First-principles data

the reaction SiH2I2* → SiH2I* + I* on Si-terminated Mo3Si(110) precovered with 5.9 I per nm², 1.35 nm² cell
functional: rev-vdW-DF2
remark: not checked against measurements
energy of reaction with all species adsorbed separately: 1.17 eV

glassy GeSe2, reaction Se-Se + H2 → Se-H + H-Se of one molecule with one Se-Se bond, at one 2.31 Å bond picked for a low transition state and for a low product, with the attacked Se bonded to 1 Se and 1 Ge, and the leaving Se to 1 Se and 1 Ge at an angle of 100° to the bond
functional: r2SCAN on r2SCAN+rVV10 geometries
remark: the same calculation in r2SCAN+rVV10 missed its lab check on reaction energies; a learned potential made the glass
net reaction energy E_rxn (reference: molecule in vacuum and empty glass matrix, negative values favorable): -0.23 eV

scission of surface-bound SiCl3CH3 into surface-bound CH3 and SiCl3 on Co(0001)
functional: optB88-vdW//rev-vdW-DF2
remark: not checked against measurements
energy of reaction with all species adsorbed separately: -0.57 eV

ScF3(100), fivefold site, ligand transfer F* + AlCl(CH3)2 → CH3* + AlFCl(CH3), which hands CH3 to a top Sc atom (originally bonded to 5 F; already with 1 CH3 in place of as many F), 1.62 nm² cell
functional: rev-vdW-DF2//r2SCAN+rVV10
remark: not checked against measurements; other bonds change too
reaction energy from the separated reactants to the adsorbed products, before desorption: -0.25 eV